- RuAgSn4 [Fmmm], Ag_Sn^0 (site 1 of 2), supercell size: 24 atoms, reference: pure elements: DFT-r2SCAN E_f 0.8 eV
- Ni9AlGe2 [P4/mmm], neutral Al-on-Ge antisite, 48-atom cell: DFT-r2SCAN average nearest-neighbor outward relaxation at the defect site -0.001 Å, maximum atomic displacement in the host lattice 0.020 Å
- Ti3InAl2 [P4/mmm], (110) facet, thickness t = 8.1 Å: DFT-HSE06 computed band gap Eg 0.0 eV
- FeNi3B2 [Fmm2]: DFT (LDA) magnetic moment per atom 0.3 μB per atom
- BaSrMgH6 [P3m1]: PBE0 computed band gap Eg 4.5 eV
- Mn2SCl2 [C2/m], S_Mn^0, 30 atoms per supercell: optB88-vdW computed largest energy gap near the Fermi level 0.280 eV, computed E_LUMO − E_HOMO 0.056 eV
- Sc2RuBi [P4/mmm], (110) surface, 6.9 Å film: r2SCAN+SOC WF 3.9 eV
- UPdCu4 [F-43m]: HISS computed largest energy gap near the Fermi level 0.343 eV, computed E_LUMO − E_HOMO 0.343 eV
- Co3PdNi2 [P4/mmm], (110) facet, thickness t = 3.5 Å: DFT-HSE06 (remark: doubtful: it includes the strain energy of another functional's geometry) specific surface energy 1.5 J m-2
- Rh2Si [Pnma], (100) surface, 8.0 Å film: DFT-r2SCAN specific surface energy 2.3 J m-2
- Ti2Ni2AlBi [I-42d], (110) surface, 10.3 Å film: SOGGA WF 4.0 eV
- WPt5 [Cmmm], (010) facet, thickness t = 17.6 Å: optB88-vdW computed band gap Eg 0.0 eV